r2SCAN gives the substitutional Co-F pair (both on Cu sites) in copper (Fm-3m) (108-site supercell, 4.05 Å apart, on lattice sites 3.57 Å apart, sharing no host neighbours) (remark: a lower filling of the d orbitals may be missing) a Co magnetic moment of 1.86 μB and a F magnetic moment of 0.00 μB.